First-principles data

the polar Pca2₁ phase of Hf0.5Zr0.5O2 with 3.12 cat.% Sr and compensating vacancies on 1.56% of O sites ((111) film at +1% biaxial strain, one quasi-random Zr16Hf15SrO63 cell) was studied in r²SCAN+rVV10, where its average bond length of Sr equals 2.448 Å. Within r²SCAN+rVV10, a SrTiO3–CaTiO3 perovskite superlattice with (001) orientation (3 and 1 cation planes in turn, stress-free, space group Pmc21) (remark: not checked against measurements) is found to have an average Sr bond length of 2.709 Å, a minimum first-shell bond length R_min of Sr of 2.480 Å, an effective CN of Sr atoms of 10.9, a maximum displacement d_max of Sr from its ideal site of 0.02 Å, an average Ca bond length of 2.541 Å and a minimum first-shell bond length R_min of Ca of 2.429 Å. a (111)-stacked superlattice of SrO and BaO, both in the sodium chloride structure (3 and 1 cation planes in turn, stress-free, space group R-3m) was studied in r²SCAN+rVV10 (remark: not checked against measurements), where its average Sr bond length equals 2.589 Å, its minimum first-shell bond length R_min of Sr equals 2.588 Å, its effective CN of Sr atoms equals 6, its maximum displacement d_max of Sr from its ideal site equals 0.10 Å, its average Ba bond length equals 2.709 Å and its minimum first-shell bond length R_min of Ba equals 2.709 Å.